DFT results

When the (11-2) surface plane of orthorhombic yttrium nickelate is calculated with r²SCAN, the ionization energy is 6.0 eV.
We ran r²SCAN on Na6CrO4(O2)2 [Pmn21, orthorhombic] and found that its net magnetic moment is 0.0 μB/atom.
We ran r2SCAN+rVV10 on SrNb2Se4 [Pbcm, orthorhombic] and found that its net magnetic moment is 0.0 μB/atom.
When CaYPS [Pmmn, orthorhombic] is calculated with r²SCAN, the volume is 23 Å³/atom.